formula; case; theory; remark; r_min(E = 1 eV) [Å]; r_min(E = 3 eV) [Å]; r_min(E = 10 eV) [Å]; r_min(E = 30 eV) [Å]; r_min(E = 100 eV) [Å]; r_min(E = 300 eV) [Å]
Al + Kr system (two neutral atoms in free space); lowest electronic state found, head-on collision, by centre-of-mass energy; scalar-relativistic LDA; not checked against measurements; 2.223; 1.938; 1.613; 1.320; 0.988; 0.719